First-principles data

| crystal | symmetry | functional | ρλ product along the least favorable axis [×10⁻¹⁶ Ω m²] | spin polarisation of the current [%] |
|---|---|---|---|---|
| Co5Pt4 | I4/mmm | DFT (r2SCAN) | 11.7 | 65 |